Computed values

When Sr2Ti2O5 (P4/mmm) is calculated with PBEsol, the bulk modulus K is 142 GPa.
When Ge5Nb2SiV (C2) is calculated with PET-MAD-S 1.6 (machine-learned potential), the bulk modulus K is 141 GPa.
When CuIn3Zr4 (P4/mmm) (using the Zr4AuIn3 cell parameters) is calculated with PBEsol, the bulk modulus K is 95 GPa.
When NiSc (Pm-3m) is calculated with PBEsol, the bulk modulus K is 119 GPa.
We ran PBEsol on CdNZr2 (Cmcm) and found that its bulk modulus K is 137 GPa.
When CoTa (Cmcm) is calculated with r2SCAN, the bulk modulus K is 248 GPa.
We ran PBEsol on Ge3Mo4Ti (I4/mmm) (using the TiRu4Ge3 cell parameters) and found that its bulk modulus K is 301 GPa.
When Au3Hf5 (P4/mmm) is calculated with PBEsol, the bulk modulus K is 148 GPa.
When AcAgO6S (P312) is calculated with MACE-MPA-0 (machine-learned potential), the bulk modulus K is 101 GPa.
When ordered MnSe0.5Te0.5 (P3m1) (using the Cd2SeTe cell parameters) is calculated with PBEsol, the bulk modulus K is 28 GPa.
We ran r2SCAN on AsBeRb (P63/mmc) (using the RbBeP cell parameters) and found that its bulk modulus K is 58 GPa.
When NpSb (P4/mmm) is calculated with PBEsol, the bulk modulus K is 83 GPa.
We ran MACE-MPA-0 (machine-learned potential) on AgPd2Sr2 (C2/c) and found that its bulk modulus K is 46 GPa.
We ran PET-MAD-S 1.6 (machine-learned potential) on ordered Cs0.75Rb0.25F (Im-3m) and found that its bulk modulus K is 31 GPa.
When AlCoNiCu (Pmmm) is calculated with PBEsol, the bulk modulus K is 190 GPa.
When ZnN (F-43m) is calculated with PBEsol, the bulk modulus K is 151 GPa.
When Ge6Ni6Zr (P6/mmm) is calculated with MACE-MPA-0 (machine-learned potential), the bulk modulus K is 149 GPa.
When CoRh5 (Cmmm) is calculated with SevenNet-0 (machine-learned potential), the bulk modulus K is 253 GPa.
When Pb6Ru4Y (I-42m) is calculated with PET-OMat-S (machine-learned potential), the bulk modulus K is 101 GPa.
When Al6Ba4O12S (I-43m) is calculated with PBEsol, the bulk modulus K is 85 GPa.
When C4NV4W (R-3m) is calculated with PET-MAD-S 1.6 (machine-learned potential), the bulk modulus K is 275 GPa.
When Sr2IrH5 (I4mm) is calculated with PBEsol, the bulk modulus K is 46 GPa.
When CoPdPt2 (P4/mmm) is calculated with EAM (force field), the bulk modulus K is 271 GPa.
When Sc5RuAg4 (P4/mmm) is calculated with PBEsol, the bulk modulus K is 102 GPa.